Calculated properties

Ga4Cu3PtSr2 (space group P-4m2)
functional: r2SCAN meta-GGA
volume-normalised absorption cross-section of a small spherical particle in water over 400–700 nm: 30 μm²/μm³
volume-normalised absorption cross-section of a small spherical particle in water over 700–1350 nm: 3.8 μm²/μm³